Calculated properties

Compound, Space group, Functional, Result
La3Mg3AuTl2, P-62m, r²SCAN, occupation n_6s per Tl atom 1.4; mean energy of the filled thallium 6s states measured from the Fermi level -6.60 eV; occupation n_6p per Tl atom 2.7; mean energy of the filled thallium 6p states measured from the Fermi level -1.17 eV
C6H11O5N, No. 1, r²SCAN+rVV10, occupation n_2p per N atom 3.6; occupied N 2p band center relative to the valence band maximum -6.85 eV
NbNi6Ge, P-6m2, r²SCAN, occupation n_4p per Ge atom 3.1; mean energy of the filled germanium 4p states measured from the Fermi level -5.00 eV
Cs8AuI4Cl3, R-3m, r²SCAN+rVV10, occupation n_3p per Cl atom 5.8; occupied Cl 3p band center relative to the valence band maximum -1.67 eV
(C12H14N2)Br2, P-1, r²SCAN+rVV10, occupation n_4p per Br atom 5.8; occupied Br 4p band center relative to the valence band maximum -0.22 eV
ZnMgCa, No. 129, r²SCAN, occupation n_3d per Zn atom 10; mean energy of the filled zinc 3d states measured from the Fermi level -7.27 eV
Sr3GeO, No. 74, r²SCAN+rVV10, occupation n_4s per Ge atom 1.7; occupied Ge 4s band center relative to the valence band maximum -7.43 eV; occupation n_4p per Ge atom 4.4; occupied Ge 4p band center relative to the valence band maximum -1.22 eV; occupation n_2p per O atom 5.4; occupied O 2p band center relative to the valence band maximum -4.33 eV
KHPO3F, No. 4, r²SCAN, occupation n_3p per K atom 6.0; occupied K 3p band center relative to the valence band maximum -10.62 eV; occupation n_1s per H atom 0.4; occupied H 1s band center relative to the valence band maximum -7.68 eV; occupation n_3p per P atom 1.1; occupied P 3p band center relative to the valence band maximum -4.84 eV
Ni2Cu2Zn3, Cmmm, r²SCAN, occupation n_3d per Ni atom 9.1; mean energy of the filled nickel 3d states measured from the Fermi level -1.64 eV; occupation n_3d per Cu atom 9.8; mean energy of the filled copper 3d states measured from the Fermi level -3.20 eV; occupation n_3d per Zn atom 10; mean energy of the filled zinc 3d states measured from the Fermi level -7.55 eV
Ga3ZnMg2, No. 69, r²SCAN, occupation n_3d per Zn atom 10; mean energy of the filled zinc 3d states measured from the Fermi level -7.93 eV; occupation n_4s per Ga atom 1.3; mean energy of the filled gallium 4s states measured from the Fermi level -6.79 eV; occupation n_4p per Ga atom 2.9; mean energy of the filled gallium 4p states measured from the Fermi level -3.57 eV
Ni4Ti3Sc, No. 166, r²SCAN, occupation n_3d per Sc atom 1.9; mean energy of the filled scandium 3d states measured from the Fermi level -2.16 eV; occupation n_3d per Ti atom 2.9; mean energy of the filled titanium 3d states measured from the Fermi level -2.39 eV; occupation n_3d per Ni atom 8.8; mean energy of the filled nickel 3d states measured from the Fermi level -2.61 eV
ZnCuAgF6, No. 15, r²SCAN+U, occupation n_4d per Ag atom 9.3; occupied Ag 4d band center relative to the valence band maximum -2.10 eV; occupation n_3d per Cu atom 9.1; occupied Cu 3d band center relative to the valence band maximum -3.05 eV; occupation n_3d per Zn atom 9.9; occupied Zn 3d band center relative to the valence band maximum -3.51 eV
CaYCu2Si4, Amm2, r²SCAN, occupation n_4d per Y atom 2.3; mean energy of the filled yttrium 4d states measured from the Fermi level -2.86 eV; occupation n_3d per Cu atom 9.7; mean energy of the filled copper 3d states measured from the Fermi level -4.19 eV; occupation n_3p per Si atom 3.2; mean energy of the filled silicon 3p states measured from the Fermi level -3.67 eV
Zr4Rh7Si6, Im-3m, r²SCAN, occupation n_4d per Zr atom 3.0; mean energy of the filled zirconium 4d states measured from the Fermi level -3.35 eV; occupation n_4d per Rh atom 8.3; mean energy of the filled rhodium 4d states measured from the Fermi level -3.73 eV; occupation n_3p per Si atom 2.9; mean energy of the filled silicon 3p states measured from the Fermi level -4.20 eV
PbU2Se5, P21/c, r²SCAN+rVV10, occupation n_4p per Se atom 4.4; occupied Se 4p band center relative to the valence band maximum -2.62 eV
AlPt12Zr3, No. 123, r²SCAN, occupation n_4d per Zr atom 2.9; mean energy of the filled zirconium 4d states measured from the Fermi level -3.93 eV; occupation n_5d per Pt atom 9.0; mean energy of the filled platinum 5d states measured from the Fermi level -3.72 eV; occupation n_3p per Al atom 2.1; mean energy of the filled aluminum 3p states measured from the Fermi level -5.04 eV
Pt2PdMg3, No. 123, r²SCAN, occupation n_4d per Pd atom 9.6; mean energy of the filled palladium 4d states measured from the Fermi level -3.14 eV; occupation n_5d per Pt atom 9.4; mean energy of the filled platinum 5d states measured from the Fermi level -3.38 eV
Ga7Ta3, No. 12, r²SCAN, occupation n_5d per Ta atom 4.3; mean energy of the filled tantalum 5d states measured from the Fermi level -2.91 eV; occupation n_4s per Ga atom 1.0; mean energy of the filled gallium 4s states measured from the Fermi level -7.40 eV; occupation n_4p per Ga atom 2.1; mean energy of the filled gallium 4p states measured from the Fermi level -4.72 eV
C14H12N2O, P-1, r²SCAN+rVV10, occupation n_2p per N atom 3.6; occupied N 2p band center relative to the valence band maximum -4.49 eV
Li4ZnSe3, Cc, r²SCAN, occupation n_3d per Zn atom 10; occupied Zn 3d band center relative to the valence band maximum -6.29 eV; occupation n_4p per Se atom 5.3; occupied Se 4p band center relative to the valence band maximum -1.63 eV
K2ZrI6O18, No. 148, r²SCAN, occupation n_2p per O atom 4.9; occupied O 2p band center relative to the valence band maximum -2.21 eV
AuIrBa2Ge, No. 129, r²SCAN, occupation n_4s per Ge atom 1.6; mean energy of the filled germanium 4s states measured from the Fermi level -8.98 eV; occupation n_4p per Ge atom 3.2; mean energy of the filled germanium 4p states measured from the Fermi level -3.51 eV
IrNbB3, No. 63, r²SCAN, occupation n_4d per Nb atom 4.1; mean energy of the filled niobium 4d states measured from the Fermi level -4.54 eV; occupation n_5d per Ir atom 7.7; mean energy of the filled iridium 5d states measured from the Fermi level -4.35 eV; occupation n_2p per B atom 2.5; mean energy of the filled boron 2p states measured from the Fermi level -6.39 eV
AuCo2Ti, No. 123, r²SCAN, occupation n_3d per Ti atom 2.9; mean energy of the filled titanium 3d states measured from the Fermi level -2.76 eV; occupation n_3d per Co atom 7.9; mean energy of the filled cobalt 3d states measured from the Fermi level -2.19 eV; occupation n_5d per Au atom 9.5; mean energy of the filled gold 5d states measured from the Fermi level -6.22 eV
Mn3Cs2Se4, No. 72, r²SCAN+rVV10, occupation n_5p per Cs atom 6.0; occupied Cs 5p band center relative to the valence band maximum -8.39 eV; occupation n_3d per Mn atom 5.4; occupied Mn 3d band center relative to the valence band maximum -2.43 eV; occupation n_4p per Se atom 5.1; occupied Se 4p band center relative to the valence band maximum -2.20 eV
Bi2RhCa8, No. 12, r²SCAN, occupation n_4d per Rh atom 9.0; mean energy of the filled rhodium 4d states measured from the Fermi level -1.87 eV; occupation n_6s per Bi atom 1.9; mean energy of the filled bismuth 6s states measured from the Fermi level -11.21 eV; occupation n_6p per Bi atom 4.9; mean energy of the filled bismuth 6p states measured from the Fermi level -2.75 eV
SnBeTl2Te4, No. 121, r²SCAN+rVV10, occupation n_6s per Tl atom 1.9; occupied Tl 6s band center relative to the valence band maximum -4.88 eV; occupation n_6p per Tl atom 1.1; occupation n_5s per Sn atom 1.4; occupied Sn 5s band center relative to the valence band maximum -7.78 eV; occupation n_5p per Sn atom 2.2
Al5Fe6Cr, No. 65, r²SCAN, occupation n_3d per Cr atom 5.1; mean energy of the filled chromium 3d states measured from the Fermi level -2.00 eV; occupation n_3d per Fe atom 6.9; mean energy of the filled iron 3d states measured from the Fermi level -2.46 eV; occupation n_3p per Al atom 2.5; mean energy of the filled aluminum 3p states measured from the Fermi level -3.93 eV
CrSc3Na3O8, No. 166, r²SCAN+U, occupation n_3d per Sc atom 1.2; occupied Sc 3d band center relative to the valence band maximum -2.87 eV; occupation n_3d per Cr atom 3.9; occupied Cr 3d band center relative to the valence band maximum -2.88 eV; occupation n_2p per O atom 5.0; occupied O 2p band center relative to the valence band maximum -2.39 eV
Ti6Fe5, Immm, r²SCAN, occupation n_3d per Ti atom 2.9; mean energy of the filled titanium 3d states measured from the Fermi level -1.95 eV; occupation n_3d per Fe atom 7.0; mean energy of the filled iron 3d states measured from the Fermi level -1.73 eV
VK2Cl4F2, No. 12, r²SCAN+U+rVV10, occupation n_2p per F atom 5.5; occupied F 2p band center relative to the valence band maximum -4.18 eV
Y4Ge2C, No. 64, r²SCAN, occupation n_4d per Y atom 1.9; occupation n_4s per Ge atom 1.4; mean energy of the filled germanium 4s states measured from the Fermi level -8.09 eV; occupation n_4p per Ge atom 3.4; mean energy of the filled germanium 4p states measured from the Fermi level -1.82 eV; occupation n_2p per C atom 3.3